alpha-quartz SiO2, sulfur dopant on an oxygen site neighboring a hydrogen interstitial (S_O–H_i), charge 0, spin 1/2, about C1 symmetry, nucleus: S with 2 Si at 2.08 to 2.09 Å and 1 H at 2.21 Å, part of the defect, 2.21 Å from the atom with the most spin
functional: DD-PBE0 on HSE06 geometries
remark: this charge is never the stable one; the isotropic part lacks core polarization
³³S hfcc a_iso: 30.2 MHz
uniaxial hyperfine constant (A∥ − a)/2 of sulfur-33: 15.6 MHz